First-principles data

DFT (PBEsol) predicts that Al2ScLa (P4/mmm, no. 123) has a C33 of 107.9 GPa, a C44 of 63.97 GPa and an isotropic Poisson ratio (VRH) of 0.254.
DFT (PBEsol) predicts that LaY3Ag2 (P4/mmm) has a C33 of 66.14 GPa, a C44 of 36.02 GPa, an isotropic Poisson ratio (VRH) of 0.274, a longitudinal wave velocity of the polycrystalline aggregate of 3.620 km s⁻¹, a shear sound speed (polycrystalline) of 2.020 km s⁻¹ and a Debye temperature ΘD from the average sound velocity of 225.3 K.